First-principles data

crystal, space group, case, method, result
PdAuAgCu, "P4mm, No. 99", "(110) surface plane, 4.0 Å film", r²SCAN, mean NN distance 2.613 Å; film thickness measured between the outermost atomic centers 2.122 Å; shortest interatomic distance 2.515 Å
Pd2Si, P31m, "Re substituting for Si (site 2 of 2), 1 in 9", r²SCAN, lattice parameter a 6.655 Å; lattice parameter c 3.353 Å; average of the 9 shortest interatomic distances from the doping site 2.657 Å; volume change per atom 1.226 %